Simulation summary

[r²SCAN] ordered MgMo0.75W0.25N2 (space group Imm2, orthorhombic): atomic volume = 9.7 Å³ per atom
[PBEsol] titanium gallium germanide (Ti2GaGe3), (010) thin film, around 11 Å in thickness, indices relative to the ordered structure's axes, outermost Ti exchanged for Nb: work function Φ = 4.58 eV